Computed values

SnAl₄S₇ in Pmn2₁ | r2SCAN | calculated bandgap energy: 3.32 eV
NiZn5 in P-62m | r2SCAN | calculated bandgap energy: 0.00 eV
Pd₄Co₃ in C2/m | r2SCAN | calculated bandgap energy: 0.00 eV
MnPu₂H₆ in Fm3̄m | HSE06 | calculated bandgap energy: 0.00 eV
K2Ce2MnSe6 in C2/m | HSE06 | calculated bandgap energy: 1.41 eV
BiNi2InO6 in R3 | HSE06 | calculated bandgap energy: 1.47 eV
Ti₂RbOSe₂ in P4/mmm | HSE06 | calculated bandgap energy: 0.00 eV
C₁₂H₁₉Cl₃O₃Si₂ in P1̄ | HSE06 | calculated bandgap energy: 4.93 eV
Sb10Se3 in R-3m | HSE06 | calculated bandgap energy: 0.00 eV
C₁₄H₁₃N₃O₂ in P1̄ | HSE06 | calculated bandgap energy: 4.47 eV
In₃SBr₇ in P3m1 | HSE06 | calculated bandgap energy: 3.29 eV
Bi₂SrO₄ in I4₁ | HSE06 | calculated bandgap energy: 3.50 eV
triclinic V₂NiO₆ | HSE06 | calculated bandgap energy: 3.26 eV
Ce2Te5 in Cmcm | r2SCAN+rVV10 | calculated bandgap energy: 0.00 eV
LaCrAs₂O₈ in P3̄m1 | r2SCAN+U | calculated bandgap energy: 3.26 eV
Ga₃RhBa₄ in Pmm2 | r2SCAN | calculated bandgap energy: 0.00 eV
CaBiFe2O6 in I4mm | HSE06 | calculated bandgap energy: 0.00 eV
Rh₅Hf₂Sb in Pbam | HSE06 | calculated bandgap energy: 0.00 eV
C₁₅H₁₄BrNO₃ in P1̄ | HSE06 | calculated bandgap energy: 3.55 eV
Al₅Mg in P1 | r2SCAN | calculated bandgap energy: 0.00 eV
MgTiRuRh in F-43m | r2SCAN | calculated bandgap energy: 0.00 eV
CoTl₃Na₄O₈ in R3̄m | HSE06 | calculated bandgap energy: 2.25 eV
PdSrF₄ in I4/mcm | GW (G₀W₀@r2SCAN) | calculated bandgap energy: 5.20 eV
Mn₂TlSbCl₈ in C2/m | HSE06 | calculated bandgap energy: 3.21 eV
UPaK₂Se₄ in P2/m | HSE06 | calculated bandgap energy: 0.00 eV
MnHP₂O₇ in P2₁/c | HSE06 | calculated bandgap energy: 3.76 eV
Cu₂Mg₂(PO₄)₂(OH)₂·5H₂O in C2/c | HSE06 | calculated bandgap energy: 4.36 eV
Ba3Ce2UAs6 in C2/m | HSE06 | calculated bandgap energy: 0.00 eV
YCmV₂O₈ in I4̄m2 | HSE06 | calculated bandgap energy: 4.04 eV
NaTmC₂O₆ in C2/c | r2SCAN (remark: 4f levels left out) | calculated bandgap energy: 4.90 eV
ZnCo₆Fe₅ in Immm | r2SCAN | calculated bandgap energy: 0.00 eV
CrSrNaF₆ in P2₁/c | HSE06 | calculated bandgap energy: 5.93 eV